DFT results

When VFeCoIr (Pmmm) is calculated with DFT (r2SCAN), the N(EF) including spin-orbit coupling is 0.73 per eV per atom and the atomization energy per atom with SOC is 5.31 eV/atom.

We ran r2SCAN+rVV10 on Na3Sr3Sb2P (P-62m, no. 189) and found that its occupation n_5s per Sb atom is 1.8, its centre of gravity of the occupied Sb 5s states with respect to the top of the valence band is -8.02 eV, its occupation n_5p per Sb atom is 4.9, its centre of gravity of the occupied Sb 5p states with respect to the top of the valence band is -1.11 eV, its occupation n_3p per P atom is 4.8 and its centre of gravity of the occupied P 3p states with respect to the top of the valence band is -1.19 eV.

We ran DFT (r2SCAN) on La2YGa2 (P4/mbm, no. 127) and found that its occupation n_5d per La atom is 2.2, its centre of gravity of the occupied La 5d states with respect to the Fermi energy is -1.17 eV, its occupation n_4f per La atom is 0.1, its centre of gravity of the occupied La 4f states with respect to the Fermi energy is -0.67 eV, its occupation n_4d per Y atom is 1.7 and its centre of gravity of the occupied Y 4d states with respect to the Fermi energy is -1.11 eV.

We ran r2SCAN+U+rVV10 on PbV(OH)2F3 (P-1, no. 2) and found that its formation energy per atom is -2.18 eV/atom.

We ran DFT (r2SCAN) on ScNbAs2 (R3m, no. 160) and found that its CIELAB lightness is 73, its a* (CIELAB colour) is -1, its b* coordinate in CIELAB colour space is 4 and its chroma C* is 5.

When LiPa8S17 (C2/m, no. 12) is calculated with DFT (r2SCAN), the occupation n_6d per Pa atom is 2.4, the occupation n_5f per Pa atom is 1.8, the centre of gravity of the occupied Pa 5f states with respect to the Fermi energy is -1.74 eV, the occupation n_3p per S atom is 4.4 and the centre of gravity of the occupied S 3p states with respect to the Fermi energy is -3.80 eV.

We ran r2SCAN+rVV10 on Rb2Na2CeS4 (C2/m) and found that its valence-band separation Ev1 − Ev2 is 0.00 eV.

When KLa2CuS4 (Cmcm) is calculated with r2SCAN+rVV10 shifted to the HSE06 gap, the calculated absorption onset relative to the band gap is 1.05 eV, the direct optical absorption onset E_onset at 10 μm⁻¹ is 3.56 eV, the direct optical absorption coefficient α at λ = 589 nm is 0.069 per μm and the ideal PCE at 0.5 μm absorber thickness (direct transitions only) is 10.6 %.